{"formula": "vanadium tungsten germanide (V₆WGe)", "sg": "Pm3̄", "case": "Zr substitutional on W (Zr(W)), 1 in 4", "xc": "r2SCAN+rVV10", "substitution energy E_sub [eV]": 1.24}
{"formula": "Sc-Zn-Bi compound Sc₆ZnBi₂", "sg": "P6̄2m", "xc": "HSE", "calculated bandgap energy [eV]": 0.00}
{"formula": "lanthanum rhodium germanide (LaRhGe)", "sg": "I4₁md", "case": "(110) facet, 4.6 Å film", "xc": "SevenNet-l3i5 (machine-learned potential)", "γ_surf [J/m^2]": 0.89}
{"formula": "Ag-Sn compound AgSn₅", "sg": "Fmmm", "xc": "optB86b-vdW", "average DOS within approximately ±0.4 eV of the Fermi level [states/eV per atom]": 0.457}